Simulation summary

In the lab, unstrained K2SiF6 (Fm-3m) shows a refractive index of 1.339 (single crystal, at 589 nm, 298 K). DFT-r2SCAN predicts that cubic K2SiF6 [Fm-3m] (+3% uniaxial strain along [111]) has a lowest optical phonon at the zone centre (negative if imaginary) of 53.00 cm⁻¹, a mean electronic relative permittivity of 1.851, a long-wavelength refractive index (mean over directions) of 1.361 and a birefringence (extraordinary less ordinary index) of -0.001.

MACE-MPA-0 (machine-learned potential) predicts that orthorhombic Zr3Co2Ni2Si5 [Pmm2, No. 25] has a lowest optical phonon at the zone centre (negative if imaginary) of 58.67 cm⁻¹.